Calculations on Gd1 O9 Ta3 (P-1) with DFT-r2SCAN yield an average Bader charge of Gd of 2.19 e, an average Bader charge of Ta of 3.07 e and an average Bader charge of O of -1.27 e.
Calculations on La3Pd2In3 (P-62m) with DFT-r2SCAN yield an average Bader charge of La of 1.40 e, an average Bader charge of Pd of -1.25 e and an average Bader charge of In of -0.57 e.
With DFT-r2SCAN, we obtain for Au3 Pd1 Sn4 (P2/c) an average Bader charge of Pd of -0.61 e, an average Bader charge of Au of -0.73 e and an average Bader charge of Sn of 0.70 e.
With r²SCAN+rVV10, we obtain for Ca1 N1 Sr2 (Immm) an average Bader charge of Sr of 1.05 e, an average Bader charge of Ca of 0.00 e and an average Bader charge of N of -2.09 e.
With DFT-r2SCAN, we obtain for Cd16 K3 (P4/nnc) an average Bader charge of K of 0.74 e and an average Bader charge of Cd of -0.14 e.
With DFT-r2SCAN, we obtain for Ni2InSn (Pmm2) an average Bader charge of Ni of -0.35 e, an average Bader charge of In of 0.35 e and an average Bader charge of Sn of 0.35 e.
With r²SCAN+rVV10, we obtain for Br16 Os3 Sc13 (Pnnm) an average Bader charge of Sc of 1.59 e, an average Bader charge of Os of -2.85 e and an average Bader charge of Br of -0.76 e.
Calculations on As1 Mg1 Rh2 (P4/mmm) with DFT-r2SCAN yield an average Bader charge of Mg of 1.63 e, an average Bader charge of Rh of -0.68 e and an average Bader charge of As of -0.26 e.
Calculations on Au1 Fe1 Sc2 (P4/mmm) with DFT-r2SCAN yield an average Bader charge of Sc of 1.48 e, an average Bader charge of Fe of -1.38 e and an average Bader charge of Au of -1.58 e.
Calculations on Ru3 Ta2 Zn1 (P4/mmm) with DFT-r2SCAN yield an average Bader charge of Ta of 1.36 e, an average Bader charge of Ru of -0.99 e and an average Bader charge of Zn of 0.25 e.
With DFT-r2SCAN, we obtain for In1 Pd4 Se8 (F-43m) an average Bader charge of Pd of 0.32 e, an average Bader charge of In of 1.04 e and an average Bader charge of Se of -0.29 e.
With DFT-r2SCAN, we obtain for Ag1 Ge1 Nb1 O5 (C2/c) an average Bader charge of Ag of 0.74 e, an average Bader charge of Ge of 2.50 e, an average Bader charge of Nb of 2.96 e and an average Bader charge of O of -1.24 e.
Calculations on Br1 H1 I1 Rb3 (C2/m) with r²SCAN+rVV10 yield an average Bader charge of Rb of 0.81 e, an average Bader charge of H of -0.78 e, an average Bader charge of I of -0.82 e and an average Bader charge of Br of -0.85 e.
With DFT-r2SCAN, we obtain for CoPtP (F-43m) an average Bader charge of Co of 0.44 e, an average Bader charge of Pt of -0.45 e and an average Bader charge of P of 0.01 e.
Calculations on Co3 In16 Zr4 (P4/mmm) with DFT-r2SCAN yield an average Bader charge of Zr of 1.21 e, an average Bader charge of Co of -0.49 e and an average Bader charge of In of -0.21 e.
With DFT-r2SCAN, we obtain for W5Mo11 (Pm) an average Bader charge of W of -0.13 e and an average Bader charge of Mo of 0.06 e.
With DFT-r2SCAN, we obtain for B1 Li1 O3 Zn1 (P-1) an average Bader charge of Li of 0.90 e, an average Bader charge of Zn of 1.34 e, an average Bader charge of B of 2.42 e and an average Bader charge of O of -1.55 e.
With r²SCAN+rVV10, we obtain for PaAsS4 (C2) an average Bader charge of Pa of 2.32 e, an average Bader charge of As of 0.94 e and an average Bader charge of S of -0.82 e.
Calculations on Cs6 F5 H1 (C2/m) with r²SCAN+rVV10 yield an average Bader charge of Cs of 0.87 e, an average Bader charge of H of -0.75 e and an average Bader charge of F of -0.89 e.
Calculations on Br1 Cu2 I2 Rb1 (P21/m) with r²SCAN+rVV10 yield an average Bader charge of Rb of 0.85 e, an average Bader charge of Cu of 0.39 e, an average Bader charge of I of -0.48 e and an average Bader charge of Br of -0.67 e.
Calculations on Ga2ZrI6 (R-3) with r²SCAN+rVV10 yield an average Bader charge of Ga of 0.58 e, an average Bader charge of Zr of 1.97 e and an average Bader charge of I of -0.52 e.
Calculations on SrLa5Ag6 (Cmmm) with DFT-r2SCAN yield an average Bader charge of Sr of 1.28 e, an average Bader charge of La of 1.32 e and an average Bader charge of Ag of -1.32 e.
With DFT-r2SCAN, we obtain for Al1 Ir2 Mg4 Si1 (P-6m2) an average Bader charge of Mg of 1.55 e, an average Bader charge of Ir of -4.02 e, an average Bader charge of Al of 1.68 e and an average Bader charge of Si of 0.18 e.
With DFT-r2SCAN, we obtain for Co1 Hf1 Pt2 (I4/mmm) an average Bader charge of Hf of 1.86 e, an average Bader charge of Co of 0.18 e and an average Bader charge of Pt of -1.02 e.
With DFT-r2SCAN, we obtain for Ho5 Rh3 (P63/mcm) an average Bader charge of Ho of 1.26 e and an average Bader charge of Rh of -2.11 e.
Calculations on Cu1 P1 Sb1 Sr2 (Cmc21) with r²SCAN+rVV10 yield an average Bader charge of Sr of 1.41 e, an average Bader charge of Cu of -0.10 e, an average Bader charge of Sb of -1.32 e and an average Bader charge of P of -1.40 e.
With r²SCAN+rVV10, we obtain for C7H10I2N2OSe (P-1) an average Bader charge of C of 0.41 e, an average Bader charge of H of 0.13 e, an average Bader charge of O of -1.26 e, an average Bader charge of N of -1.34 e, an average Bader charge of Se of 0.10 e and an average Bader charge of I of -0.17 e.
Calculations on As2 P1 Zr3 (P-3m1) with DFT-r2SCAN yield an average Bader charge of Zr of 1.70 e, an average Bader charge of As of -1.62 e and an average Bader charge of P of -1.85 e.
With DFT-r2SCAN, we obtain for Ir1 Zn2 (P4/mmm) an average Bader charge of Ir of -0.92 e and an average Bader charge of Zn of 0.46 e.
With r²SCAN+rVV10, we obtain for F4 Rh1 (Cmmm) an average Bader charge of Rh of 1.98 e and an average Bader charge of F of -0.50 e.
With DFT-r2SCAN, we obtain for V4InAlN2 (P-6m2) an average Bader charge of V of 1.04 e, an average Bader charge of In of -0.50 e, an average Bader charge of Al of -0.19 e and an average Bader charge of N of -1.73 e.
Calculations on CaPd4CuGa2 (R-3m) with DFT-r2SCAN yield an average Bader charge of Ca of 1.40 e, an average Bader charge of Pd of -0.64 e, an average Bader charge of Cu of 0.24 e and an average Bader charge of Ga of 0.45 e.